DFT results

ZrSnS2Se2 (space group Pmn2_1, orthorhombic), free-standing 2D crystal, layer count 3 by r²SCAN+D3(BJ) => ionization energy 6.5 eV
NiAg4Al5 (space group Pm, monoclinic), Ni_Al^× center (site 1 of 5), 40-atom cell, chemical potentials of the pure elements by optB86b-vdW (remark: doubtful: it includes the strain energy of another functional's geometry) => defect formation energy -0.5 eV